Calculated properties

With vdW-DF2, we obtain for the (010) face of orthorhombic ScAuSnS2Se in Cmcm (d_slab = 7.0 Å) an ionization energy of 5.61 eV.